ZnCoO3 in C2/c | r2SCAN+U | electron band mass 8.70 mₑ
Ca3ThPu2N6 in C2/m | r²SCAN | electron band mass 5.70 mₑ
Cs3Mn2H9 in P63/mmc | r²SCAN | electron band mass 4.30 mₑ
K2Zn3RuF12 in R-3m | r²SCAN | electron band mass 32.00 mₑ
rubidium silver neptunium telluride (Rb$_2$Ag$_2$NpTe$_4$) in C2/m, No. 12 | r2SCAN+rVV10 | electron band mass 3.70 mₑ
cesium thallium selenide (CsTlSe$_4$) in Cm, No. 8 | r2SCAN+rVV10 | electron band mass 0.18 mₑ
barium aluminum oxide (BaAl$_4$O$_7$) in Pmn2$_1$, No. 31 | r²SCAN | electron band mass 0.42 mₑ
Pr$_2$(CN$_2$)$_3$ in C2/m, No. 12 | r²SCAN | electron band mass 0.80 mₑ